Relaxed structures from a DFT study of N on Ge's site next to Si on Ge's site in Ge (Fd-3m); at the measured lattice

They can include metastable forms, forms that only their symmetry keeps from distorting, and reference structures, such as a clean host or a free molecule. Many lattices were held, and may come from another functional. Learned potentials proposed many of the starting structures, and made any amorphous part.

A supercell with the defect (214 Ge, 1 N and 1 Si atoms, charge +1), relaxed in r2SCAN:
216
Lattice="-16.9712 0.0001 0 -0.0001 16.9732 0 0 0 -16.9735" pbc="T T T"
Ge -16.269 0.7 -16.261
Ge -10.608 0.706 -16.264
Ge -4.946 0.709 -16.264
Ge -13.434 3.533 -16.267
Ge -7.778 3.537 -16.263
Ge -16.256 6.368 -16.266
Ge -10.605 6.369 -16.264
Ge -4.942 6.373 -16.256
Ge -2.121 9.194 -16.262
Ge -10.614 12.018 -16.261
Ge -4.947 12.03 -16.266
Ge -13.439 14.848 -16.263
Ge -7.782 14.853 -16.267
Ge -2.12 3.566 -16.237
Ge -13.478 9.193 -16.224
Ge -7.748 9.195 -16.236
Ge -16.273 12.014 -16.249
Ge -2.123 14.809 -16.224
Ge -0.708 2.124 -14.851
Ge -14.845 4.951 -14.857
Ge -12.02 7.784 -14.851
Ge -0.694 7.79 -14.854
Ge -9.191 10.608 -14.851
Ge -3.525 10.622 -14.853
Ge -6.364 13.442 -14.857
Ge -3.531 16.267 -14.851
Ge -12.02 2.119 -14.849
Ge -6.359 2.128 -14.848
Ge -9.186 4.956 -14.848
Ge -3.536 4.999 -14.804
Ge -6.315 7.779 -14.804
Ge -14.919 10.603 -14.783
Ge -12.032 13.432 -14.846
Ge -0.713 13.368 -14.783
Ge -14.855 16.256 -14.846
Ge -9.195 16.267 -14.849
Ge -13.441 0.7 -13.432
Ge -7.776 0.706 -13.432
Ge -2.12 0.706 -13.434
Ge -16.256 3.53 -13.446
Ge -10.609 3.539 -13.432
Ge -4.941 3.545 -13.428
Ge -13.436 6.368 -13.445
Ge -7.77 6.375 -13.429
Ge -2.084 6.429 -13.383
Ge -10.608 9.195 -13.434
Ge -4.885 9.231 -13.383
Ge -13.453 12.014 -13.428
Ge -7.785 12.031 -13.446
Ge -16.273 14.834 -13.428
Ge -10.614 14.846 -13.432
Ge -4.947 14.851 -13.445
Ge -16.385 9.194 -13.316
Ge -2.121 11.901 -13.315
Ge -14.85 2.124 -12.022
Ge -9.178 2.136 -12.02
Ge -3.53 2.123 -12.021
Ge -0.697 4.943 -12.033
Ge -12.026 4.96 -12.023
Ge -6.307 5.008 -12.027
Ge -14.848 7.79 -12.036
Ge -9.192 7.785 -12.021
Ge -12.024 10.608 -12.022
Ge -6.371 10.618 -12.033
Ge -14.919 13.368 -12.017
Ge -9.191 13.436 -12.022
Ge -3.525 13.439 -12.036
Ge -12.041 16.247 -12.018
Ge -6.355 16.261 -12.023
Ge -0.708 16.264 -12.022
Ge -3.343 7.971 -11.869
Si -0.952 10.363 -11.778
N -2.054 9.261 -10.675
Ge -16.267 0.706 -10.61
Ge -10.612 0.702 -10.608
Ge -4.946 0.706 -10.608
Ge -2.119 3.54 -10.611
Ge -13.465 3.566 -10.61
Ge -7.746 3.568 -10.607
Ge -16.319 6.43 -10.645
Ge -10.608 6.369 -10.609
Ge -4.874 6.44 -10.581
Ge -13.44 9.194 -10.608
Ge -7.775 9.196 -10.611
Ge -16.387 11.9 -10.609
Ge -10.608 12.02 -10.61
Ge -4.885 11.968 -10.645
Ge -13.479 14.808 -10.607
Ge -7.748 14.822 -10.61
Ge -2.121 14.847 -10.609
Ge -0.861 7.972 -9.386
Ge -3.344 10.455 -9.385
Ge -12.034 2.137 -9.199
Ge -6.36 2.124 -9.198
Ge -0.709 2.123 -9.199
Ge -3.538 4.944 -9.192
Ge -14.897 4.999 -9.193
Ge -9.191 4.955 -9.198
Ge -12.022 7.784 -9.198
Ge -6.37 7.777 -9.192
Ge -14.848 10.622 -9.204
Ge -9.192 10.607 -9.199
Ge -12.021 13.437 -9.198
Ge -6.316 13.39 -9.193
Ge -0.694 13.439 -9.204
Ge -14.85 16.267 -9.199
Ge -9.177 16.253 -9.199
Ge -3.531 16.265 -9.198
Ge -2.149 6.441 -7.856
Ge -4.874 9.166 -7.855
Ge -13.438 0.709 -7.784
Ge -7.777 0.704 -7.783
Ge -2.121 0.706 -7.783
Ge -16.273 3.545 -7.789
Ge -10.61 3.538 -7.783
Ge -4.956 3.531 -7.773
Ge -13.446 6.373 -7.787
Ge -7.783 6.359 -7.774
Ge -16.319 9.23 -7.844
Ge -10.608 9.194 -7.783
Ge -13.436 12.03 -7.782
Ge -7.77 12.014 -7.789
Ge -2.085 11.968 -7.844
Ge -10.605 14.85 -7.784
Ge -4.942 14.841 -7.787
Ge -16.257 14.851 -7.782
Ge -14.854 2.128 -6.37
Ge -9.194 2.121 -6.368
Ge -3.532 2.124 -6.369
Ge -6.366 4.949 -6.363
Ge -12.027 4.956 -6.37
Ge -0.703 5.008 -6.422
Ge -14.897 7.779 -6.413
Ge -9.191 7.784 -6.369
Ge -3.537 7.777 -6.358
Ge -12.026 10.608 -6.375
Ge -6.307 10.613 -6.422
Ge -0.697 10.618 -6.358
Ge -14.845 13.442 -6.366
Ge -9.186 13.433 -6.37
Ge -3.537 13.39 -6.413
Ge -12.019 16.269 -6.368
Ge -6.359 16.26 -6.37
Ge -0.707 16.261 -6.375
Ge -16.27 0.705 -4.953
Ge -10.608 0.706 -4.95
Ge -4.947 0.704 -4.952
Ge -13.438 3.537 -4.951
Ge -2.123 3.568 -4.982
Ge -16.273 6.374 -4.959
Ge -10.61 6.368 -4.952
Ge -13.465 9.195 -4.98
Ge -7.747 9.193 -4.982
Ge -2.119 9.196 -4.954
Ge -10.609 12.017 -4.954
Ge -4.941 12.014 -4.959
Ge -7.778 14.849 -4.951
Ge -2.12 14.822 -4.981
Ge -7.782 3.533 -4.947
Ge -4.956 6.359 -4.946
Ge -16.256 12.031 -4.944
Ge -13.434 14.853 -4.948
Ge -0.709 2.136 -3.551
Ge -12.034 7.785 -3.551
Ge -9.178 10.606 -3.551
Ge -3.53 16.253 -3.551
Ge -12.021 2.123 -3.537
Ge -6.361 2.121 -3.535
Ge -14.854 4.956 -3.543
Ge -9.194 4.954 -3.535
Ge -3.532 4.955 -3.538
Ge -6.36 7.783 -3.538
Ge -0.709 7.785 -3.537
Ge -14.851 10.608 -3.538
Ge -3.53 10.607 -3.537
Ge -12.02 13.435 -3.534
Ge -6.359 13.433 -3.542
Ge -0.708 13.436 -3.538
Ge -14.852 16.267 -3.534
Ge -9.192 16.266 -3.537
Ge -13.438 0.706 -2.12
Ge -7.779 0.706 -2.121
Ge -2.122 0.702 -2.117
Ge -16.27 3.539 -2.12
Ge -10.608 3.536 -2.121
Ge -4.947 3.537 -2.118
Ge -13.438 6.369 -2.124
Ge -7.777 6.368 -2.119
Ge -2.121 6.368 -2.121
Ge -16.267 9.195 -2.121
Ge -10.612 9.193 -2.117
Ge -4.947 9.194 -2.121
Ge -13.441 12.018 -2.115
Ge -7.776 12.017 -2.12
Ge -2.12 12.02 -2.12
Ge -16.269 14.846 -2.115
Ge -10.608 14.85 -2.12
Ge -4.946 14.849 -2.123
Ge -14.852 2.119 -0.708
Ge -9.192 2.123 -0.707
Ge -3.53 2.137 -0.694
Ge -12.019 4.954 -0.71
Ge -6.359 4.956 -0.701
Ge -0.707 4.96 -0.702
Ge -14.85 7.784 -0.708
Ge -9.177 7.785 -0.694
Ge -3.531 7.784 -0.706
Ge -12.041 10.604 -0.688
Ge -6.355 10.608 -0.702
Ge -0.708 10.608 -0.705
Ge -14.855 13.432 -0.697
Ge -9.195 13.435 -0.708
Ge -3.531 13.437 -0.708
Ge -0.711 16.247 -0.688
Ge -12.022 16.266 -0.707
Ge -6.361 16.269 -0.71
